DFT results

compound; space group; system; theory; result
PtAl3; P-3m1; -; SG4; ρ_0λ along c 9.745 10⁻¹⁶ Ω m²
TiCuAl4; I4/mmm; -; r2SCAN meta-GGA; ρ_0λ along c 6.995 10⁻¹⁶ Ω m²
La2Pt; I4/mcm; -; r2SCAN meta-GGA; ρ_0λ along c 12.11 10⁻¹⁶ Ω m²
Li3Te2; P4mm; -; r2SCAN meta-GGA; ρ_0λ along c 753.8 10⁻¹⁶ Ω m²
ZrNbAs; P4/nmm; -; DFT (PBEsol); ρ_0λ along c 17.86 10⁻¹⁶ Ω m²
HfZr2C2; R-3m; -; r2SCAN meta-GGA; ρ_0λ along c 35.41 10⁻¹⁶ Ω m²
Ta2NbC2Si; I4mm; -; r2SCAN meta-GGA; ρ_0λ along c 685.5 10⁻¹⁶ Ω m²
Sc2ZrGa; P4/mmm; -; r2SCAN meta-GGA; ρ_0λ along c 24.93 10⁻¹⁶ Ω m²
Sc3RuPt2; P4/mmm; -; r2SCAN meta-GGA; ρ_0λ along c 25.01 10⁻¹⁶ Ω m²
Y2NiMg; P4/mmm; -; r2SCAN meta-GGA; ρ_0λ along c 16.86 10⁻¹⁶ Ω m²
Hf2Cu; P4/mmm; -; r2SCAN meta-GGA; ρ_0λ along c 13.45 10⁻¹⁶ Ω m²
SrCuPtGe2; I-4m2; -; r2SCAN meta-GGA; ρ_0λ along c 13.12 10⁻¹⁶ Ω m²
tantalum disilicide; P4/nmm; -; DFT (PBEsol); ρ_0λ along c 25.39 10⁻¹⁶ Ω m²
Hf3ON; R3m; on the lattice of Hf3CN; DFT (PBEsol); ρ_0λ along c 8.156 10⁻¹⁶ Ω m²
TaAgAl2; P4/mmm; -; r2SCAN meta-GGA; ρ_0λ along c 21.64 10⁻¹⁶ Ω m²
Hf2GaZn3; R-3m; -; r2SCAN meta-GGA; ρ_0λ along c 12.08 10⁻¹⁶ Ω m²
Sc2RuIr; P4/mmm; -; DFT (PBEsol); "ρ_0λ along c 9.971 10⁻¹⁶ Ω m²; isotropic Poisson ratio (VRH) 0.303; longitudinal sound velocity v_l (polycrystalline) 5.238 km/s; transverse acoustic velocity v_T in polycrystalline form 2.787 km/s; elastic Debye temperature θ_D 367.9 K"
MgCdCu; P4/nmm; on the lattice of MgAgCu; r2SCAN meta-GGA; ρ_0λ along c 11.11 10⁻¹⁶ Ω m²
Mg5Pd; P4/mmm; -; r2SCAN meta-GGA; ρ_0λ along c 12.49 10⁻¹⁶ Ω m²
SrCd2Sn2; I4/mmm; on the lattice of SrCd2Ge2; DFT (PBEsol); ρ_0λ along c 10.78 10⁻¹⁶ Ω m²
Sc3AuGa2; P4/mmm; -; r2SCAN meta-GGA; ρ_0λ along c 29.76 10⁻¹⁶ Ω m²
LaPt2Zn3; P6/mmm; on the lattice of SrPt2Zn3; DFT (PBEsol); ρ_0λ along c 6.778 10⁻¹⁶ Ω m²
CoPtSi4; R-3m; -; r2SCAN meta-GGA; ρ_0λ along c 23.46 10⁻¹⁶ Ω m²
Ti3Cu2Pd; P4/mmm; -; DFT (PBEsol); ρ_0λ along c 8.347 10⁻¹⁶ Ω m²